First-principles data

crystal, space group, theory, theoretical widest gap near the Fermi level [eV], theoretical gap between filled and empty levels [eV]
trigonal Zr2HfS4Se2, P-3m1, DD-r²SCANH, 1.417, 1.417